Simulation summary

| Formula | Space group | Method | Remark | Formation energy [eV per atom] | experiment |
|---|---|---|---|---|---|
| Nb2FeBa3O9 | P-3m1 | DFT (PBEsol) | - | -2.77 | - |
| ordered PbCdS1.5Se0.5 | P4/mmm | BEEF-vdW | doubtful: it includes the strain energy of another functional's geometry | -0.50 | - |
| TlNa2PS4 | I-42m | SevenNet-l3i5 (machine-learned potential) | - | -0.73 | - |
| Sb2O3 | C2/m | rev-vdW-DF2 | - | -1.31 | Sb2O3 (phase not stated): formation enthalpy = -168.4 kcal/mol (298 K) |
| Ti2ZnTe4 | C2/m | optB88-vdW | doubtful: it includes the strain energy of another functional's geometry | -0.56 | - |
| ScVFe2C | P4/mmm | DFT (PBEsol) | - | -0.16 | - |
| RuCoAs2 | P2_1/m | DFT (PBEsol) | - | -0.33 | - |
| Al2Ir2FeMnTi2 | P-4m2 | MACE-MPA-0 (machine-learned potential) | - | -0.73 | - |
| TiPt4SSe9 | P3m1 | rVV10 | - | -0.52 | - |
| ordered Hf0.5Zr0.5SeTe | P-3m1 | DFT (LDA) | doubtful: it includes the strain energy of another functional's geometry | -1.11 | - |
| In7As3Bi4 | R3m | hybrid DFT (HSE06) | doubtful: it includes the strain energy of another functional's geometry | -0.15 | - |
| LaNiGe | P63/mmc | DFT (PBEsol) | - | -0.73 | - |